GeMoN4 (R3m); r2SCAN, without spin-orbit coupling, at 300 K; electron effective mass for density of states calculations: 3.65 mₑ; m*_DOS,h: 1.28 mₑ
Rb4TeO5 (P-1); r²SCAN; electron effective mass for density of states calculations: 0.44 mₑ; m*_DOS,h: 7.72 mₑ; minimum interband spacing to the next-higher band over near-edge electron states: 1.73 eV; m*_e along the lightest axis: 0.41 mₑ; largest principal value of the conduction-band effective mass tensor: 0.50 mₑ; splitting between the spin-up and spin-down conduction band minima: 0.00 eV